Relaxed structures from a DFT study of interstitial H in amorphous InGaZnO4 (cooled at 3 K/ps)

They can include metastable forms and reference structures, such as a clean host or a free molecule. Learned potentials proposed many of the starting structures, and made any amorphous part.

A periodic cell (Ga24HIn24O96Zn24, charge -1), relaxed in r2SCAN:
169
Lattice="12.8775 0 0 0 12.8775 0 0 0 12.8775" pbc="T T T"
O 5.252 4.372 0.307
O 5.438 1.477 0.434
O 8.366 8.966 0.536
O 10.683 10.743 0.476
O 10.007 1.136 0.598
O 11.136 7.245 0.651
O 1.239 10.15 0.744
Zn 11.757 0.597 0.907
Zn 9.194 12.168 0.92
In 3.263 4.772 1.024
O 5.893 8.542 1.083
In 3.442 11.178 1.117
O 9.69 4.51 1.242
Ga 7.607 7.276 1.194
Zn 10.237 8.918 1.156
In 2.2 8.237 1.449
Zn 12.402 10.732 1.359
O 0.629 1.344 1.456
O 5.563 11.579 1.47
O 3.551 6.688 1.71
Ga 6.078 0.469 1.812
In 8.819 2.527 1.752
O 1.414 4.257 1.851
Ga 10.452 6.05 1.875
In 7.061 10.171 1.87
Zn 6.054 4.613 2.124
O 7.836 0.66 2.218
O 6.572 6.384 2.45
O 9.124 7.281 2.383
O 8.795 11.082 2.518
O 0.719 7.52 2.631
O 3.578 9.388 2.62
O 11.877 12.297 2.599
Ga 0.93 2.706 2.675
O 7.116 3.241 2.763
O 11.536 9.464 2.803
O 2.592 12.02 2.764
In 5.02 7.745 2.89
O 4.219 4.209 3.041
Zn 0.59 5.63 2.964
Zn 0.875 12.729 2.955
O 11.553 5.434 3.19
O 5.173 1.01 3.33
Ga 4.181 2.478 3.602
O 2.372 2.086 3.72
O 9.832 2.629 3.68
Ga 12.836 8.65 3.806
O 6.789 8.972 3.764
In 10.535 11.014 3.753
O 12.462 2.753 3.938
Zn 8.135 12.62 3.872
Zn 11.193 1.226 4.16
Ga 10.86 4.144 4.312
In 2.992 10.704 4.283
In 8.827 7.914 4.399
Zn 3.496 5.309 4.582
O 1.622 5.58 4.618
O 1.104 9.906 4.608
O 6.564 11.737 4.576
In 7.835 3.295 4.655
O 9.88 12.753 4.718
O 4.649 6.93 4.81
O 0.722 0.178 4.872
O 9.195 4.79 4.968
H 10.311 7.231 4.991
O 9.269 9.922 5.037
Ga 6.297 10.058 5.209
In 5.598 0.466 5.444
Ga 2.274 1.137 5.354
O 4.362 2.227 5.498
O 12.547 7.918 5.49
O 3.451 12.548 5.537
O 7.576 1.441 5.6
O 6.273 4.497 5.619
O 4.438 9.916 5.584
Ga 1.03 6.718 5.862
Zn 12.824 2.768 6.023
O 11.761 4.338 5.963
Ga 6.014 6.306 5.954
O 7.68 7.11 6.029
O 11.816 10.697 6.234
O 11.368 1.368 6.348
Zn 3.935 8.211 6.418
Ga 0.539 9.465 6.436
Ga 4.985 3.565 6.599
O 3.715 4.853 6.559
Zn 8.869 5.564 6.626
Ga 10.017 10.329 6.647
In 9.338 0.897 6.658
O 2.055 8.087 6.668
In 12.663 12.618 6.666
O 1.488 1.979 6.802
O 6.922 9.886 6.942
O 1.461 11.053 7.22
O 5.356 7.299 7.393
O 0.674 5.852 7.477
In 3.455 11.777 7.506
O 9.479 11.882 7.537
O 5.594 12.625 7.474
Ga 11.827 5.158 7.593
Zn 7.761 8.289 7.668
O 9.611 9.015 7.836
O 10.257 6.047 7.932
O 5.764 2.754 8.017
Zn 2.506 5.068 7.999
O 9.053 2.491 8.109
O 7.685 5.024 8.166
Ga 6.214 10.995 8.216
O 0.048 8.891 8.315
O 0.18 0.2 8.739
Zn 1.269 7.425 8.729
O 3.256 0.504 8.815
Zn 1.726 1.679 8.841
Ga 7.399 3.308 8.79
O 4.502 10.429 8.752
O 11.963 3.806 8.869
In 0.535 10.936 9.12
In 5.277 1.065 9.244
O 3.069 6.633 9.179
Ga 10.262 3.249 9.279
O 2.321 3.654 9.309
Ga 8.95 6.089 9.348
In 5.248 6.747 9.348
O 7.511 7.381 9.437
In 11.004 8.8 9.371
Ga 9.285 11.419 9.362
O 7.417 11.593 9.421
O 11.418 10.94 9.512
O 7.07 2.061 10.192
O 9.165 4.473 10.22
O 5.3 4.817 10.234
O 0.565 6.277 10.253
O 9.898 12.858 10.317
In 11.869 0.752 10.419
O 10.103 7.214 10.498
O 1.911 10.439 10.506
Ga 3.706 3.897 10.558
In 0.509 4.123 10.631
O 9.417 9.948 10.564
Zn 3.828 10.883 10.568
O 0.747 2.005 10.849
O 10.551 2.385 10.892
O 5.089 12.423 10.86
O 4.387 2.244 10.965
Zn 2.581 6.615 11.11
O 6.415 9.516 11.21
In 8.228 8.396 11.284
O 12.291 9.037 11.3
Zn 6.798 11.396 11.297
O 4.675 7.208 11.402
In 8.68 1.195 11.479
Zn 11.078 10.802 11.511
In 12.059 6.896 11.725
O 2.601 4.705 11.847
Ga 1.157 9.47 11.863
O 11.904 4.791 11.969
Zn 5.914 5.725 11.983
Ga 4.341 0.738 12.069
Zn 6.215 2.892 12.143
In 9.936 4.119 12.134
O 12.483 12.563 12.121
Ga 5.155 8.758 12.279
O 3.756 9.924 12.349
Zn 1.229 0.854 12.411
O 7.598 6.562 12.352
O 1.637 7.74 12.361
O 7.834 12.431 12.446
O 8.119 2.928 12.591
O 2.87 12.82 12.711

A periodic cell (Ga24HIn24O96Zn24, charge -1), relaxed in HSE06:
169
Lattice="12.8775 0 0 0 12.8775 0 0 0 12.8775" pbc="T T T"
O 5.247 4.403 0.339
O 5.409 1.463 0.468
O 8.361 8.961 0.542
O 10.675 10.734 0.472
O 10.005 1.15 0.604
O 11.123 7.218 0.637
O 1.236 10.147 0.738
Zn 11.757 0.609 0.915
Zn 9.18 12.186 0.896
In 3.259 4.789 1.045
O 5.883 8.553 1.079
Zn 10.239 8.899 1.143
In 3.441 11.184 1.112
O 9.682 4.491 1.205
Ga 7.601 7.285 1.194
Zn 12.397 10.732 1.346
O 0.632 1.361 1.467
In 2.191 8.241 1.458
O 5.559 11.573 1.5
In 8.816 2.525 1.744
O 3.535 6.692 1.74
Ga 6.065 0.458 1.833
O 1.426 4.266 1.876
Ga 10.434 6.027 1.858
In 7.055 10.164 1.862
O 7.82 0.679 2.219
Zn 6.041 4.634 2.168
O 6.558 6.412 2.447
O 9.12 7.263 2.383
O 8.768 11.104 2.497
O 0.709 7.543 2.636
O 3.569 9.387 2.609
O 11.883 12.294 2.589
Ga 0.936 2.715 2.685
O 7.145 3.275 2.763
O 11.537 9.473 2.804
O 2.589 12.003 2.761
In 5.011 7.761 2.886
Zn 0.576 5.651 2.972
Zn 0.88 12.746 2.96
O 4.213 4.199 3.056
O 11.538 5.406 3.164
O 5.183 1.022 3.352
Ga 4.173 2.474 3.622
O 2.37 2.078 3.735
O 9.839 2.624 3.663
In 10.505 11.023 3.695
Ga 12.836 8.673 3.815
O 6.801 8.99 3.754
O 12.468 2.744 3.942
Zn 8.125 12.635 3.868
Zn 11.185 1.221 4.16
Ga 10.865 4.132 4.311
In 2.991 10.701 4.277
In 8.836 7.916 4.393
Zn 3.486 5.322 4.589
O 1.616 5.617 4.621
O 1.115 9.91 4.621
O 6.572 11.752 4.61
In 7.843 3.289 4.653
O 9.876 12.736 4.707
O 4.661 6.932 4.801
O 0.727 0.164 4.881
O 9.207 4.751 4.988
H 10.293 7.198 4.997
O 9.325 9.908 5.02
Ga 6.29 10.063 5.198
Ga 2.269 1.122 5.36
In 5.603 0.474 5.459
O 4.373 2.226 5.507
O 12.549 7.938 5.493
O 4.439 9.895 5.535
O 7.59 1.449 5.604
O 6.279 4.503 5.619
O 3.454 12.544 5.552
Ga 6.02 6.311 5.946
Ga 1.023 6.738 5.873
Zn 12.815 2.747 6.017
O 11.774 4.334 5.957
O 7.68 7.119 6.019
O 11.369 1.34 6.333
O 11.851 10.705 6.294
Zn 3.938 8.211 6.405
Ga 0.553 9.472 6.449
In 9.348 0.881 6.646
Ga 4.99 3.574 6.594
O 3.703 4.838 6.557
Zn 8.883 5.585 6.615
Ga 10.049 10.337 6.634
O 2.055 8.097 6.67
In 12.681 12.621 6.678
O 1.474 1.947 6.809
O 6.893 9.879 6.936
O 1.476 11.06 7.249
O 5.341 7.271 7.395
O 0.671 5.86 7.479
In 3.443 11.824 7.53
O 9.489 11.881 7.532
O 5.591 12.645 7.48
Ga 11.83 5.155 7.582
Zn 7.774 8.301 7.664
O 9.619 9.032 7.823
O 10.27 6.049 7.929
O 5.767 2.767 8.008
Zn 2.511 5.071 8.011
O 9.092 2.48 8.08
O 7.723 4.997 8.163
Ga 6.203 11.008 8.199
O 0.048 8.883 8.327
Ga 7.429 3.272 8.74
Zn 1.256 7.413 8.746
O 4.489 10.466 8.741
O 0.163 0.18 8.755
O 3.273 0.542 8.831
Zn 1.715 1.681 8.859
O 11.969 3.811 8.862
In 0.52 10.918 9.12
In 5.294 1.086 9.245
O 3.06 6.637 9.187
Ga 10.274 3.247 9.264
O 2.327 3.665 9.335
Ga 8.952 6.071 9.339
In 5.23 6.75 9.347
O 7.52 7.367 9.425
In 10.997 8.792 9.356
Ga 9.289 11.404 9.351
O 7.424 11.571 9.397
O 11.415 10.912 9.52
O 7.115 2.009 10.112
O 9.203 4.47 10.22
O 5.282 4.845 10.243
O 0.566 6.266 10.286
In 11.868 0.732 10.435
O 9.91 12.807 10.357
O 10.11 7.21 10.479
O 9.405 9.92 10.545
O 1.884 10.45 10.517
Ga 3.713 3.903 10.578
In 0.505 4.119 10.626
Zn 3.807 10.902 10.561
O 0.736 2.01 10.842
O 5.089 12.441 10.847
O 10.538 2.352 10.861
O 4.443 2.27 10.992
Zn 2.579 6.604 11.122
O 6.43 9.516 11.215
In 8.214 8.384 11.275
O 12.285 9.005 11.306
Zn 6.793 11.401 11.268
In 8.656 1.181 11.438
O 4.684 7.236 11.387
Zn 11.038 10.771 11.503
In 12.003 6.87 11.697
O 2.62 4.703 11.873
O 11.893 4.767 11.948
Ga 1.141 9.46 11.865
Zn 5.895 5.746 11.986
Ga 4.35 0.742 12.063
In 9.947 4.062 12.12
O 12.488 12.584 12.14
Zn 6.193 2.903 12.246
Ga 5.157 8.778 12.273
O 3.788 9.97 12.342
Zn 1.23 0.859 12.42
O 7.582 6.582 12.354
O 1.695 7.768 12.367
O 7.819 12.441 12.429
O 8.107 2.897 12.567
O 2.88 12.834 12.71
